DFT results

Q: What does DFT (PBE) give for the (0001) hcp Ag surface (12.0 Å thin film)?
A: The mean NN distance is 2.928 Å, the slab thickness between the outermost nuclei is 9.574 Å and the minimum interatomic distance is 2.926 Å.